Task: estimate the v2-sregTM result for the CrRu2(1 0 0) surface in C2/m (thickness t = 18.5 Å).
Answer: DOS within ~0.2 eV of E_F 1.069 states/eV per atom

Task: estimate the BEEF-vdW result for the (10-10) surface of IrRhPd in P-3m1 (7.0 Å film).
Answer: DOS within ~0.2 eV of E_F 1.552 states/eV per atom

Task: estimate the DFT-PBEsol result for the PdAuAl4(1 0 1) surface in P4/mmm (thickness t = 13.7 Å).
Answer: DOS within ~0.2 eV of E_F 0.432 states/eV per atom

Q: What does DFT-HSE06 give for the (100) surface of MgPd8 in I4/mmm (8.3 Å film)?
A: The DOS within ~0.2 eV of E_F is 0.772 states/eV per atom.

Task: estimate the r²SCAN+SOC result for the (010) surface of Sc2Ru3Al in Cmmm (19.7 Å film).
Answer: DOS within ~0.2 eV of E_F 0.865 states/eV per atom

Q: What does DFT-HSE06 give for the (110) surface of V2MoCr in P4/mmm (6.3 Å film)?
A: The DOS within ~0.2 eV of E_F is 0.861 states/eV per atom.

Q: What does DFT-PBEsol give for the FeCoPt(1 0 0) surface in I4mm (thickness t = 5.3 Å)?
A: The DOS within ~0.2 eV of E_F is 0.891 states/eV per atom, the spin polarization around the Fermi energy is -60.75 % and the highest spin magnetic moment among all atomic sites is 2.942 μB.

Q: What does DFT-HSE06 give for the ScRu2CoGa4(11-20) surface in R-3m (thickness t = 8.5 Å)?
A: The DOS within ~0.2 eV of E_F is 0.441 states/eV per atom.

Q: What does DFT-PBEsol give for the (010) surface of WMo2Ge6 in Immm (12.3 Å film)?
A: The DOS within ~0.2 eV of E_F is 0.679 states/eV per atom.

Task: estimate the r²SCAN+SOC result for the (100) surface of NbW4 in C2/m (6.5 Å film).
Answer: DOS within ~0.2 eV of E_F 1.023 states/eV per atom

Task: estimate the DFT-r2SCAN result for the (001) surface of Ti4Mo3 in C2/m (10.4 Å film).
Answer: DOS within ~0.2 eV of E_F 1.086 states/eV per atom

Task: estimate the DFT-PBEsol result for the BaRuIrGe2(1 0 0) surface in I-4m2 (thickness t = 12.8 Å).
Answer: DOS within ~0.2 eV of E_F 0.574 states/eV per atom

Q: What does DFT-PBEsol give for a (100) film of Fe2RhAu (about 8 Å thick ({110} on the underlying tetragonal axes), with Ag for the outermost Au)?
A: The DOS within ~0.2 eV of E_F is 0.989 states/eV per atom, the spin polarization around the Fermi energy is -52.09 % and the highest spin magnetic moment among all atomic sites is 3.022 μB.

Q: What does DFT-HSE06 give for the Ti5AlPb2(1 0 1) surface in I4/mcm (thickness t = 4.6 Å)?
A: The DOS within ~0.2 eV of E_F is 0.656 states/eV per atom.

Q: What does r²SCAN+D3(BJ) give for a sheet of NpOI in P4/nmm (1 layer) (remark: doubtful)?
A: The DOS within ~0.2 eV of E_F is 1.044 states/eV per atom and the spin polarization around the Fermi energy is 100 %.

Task: estimate the DFT-r2SCAN result for the (001) surface of Ti2MoGe2Si4 in C222 (19.6 Å film).
Answer: DOS within ~0.2 eV of E_F 0.527 states/eV per atom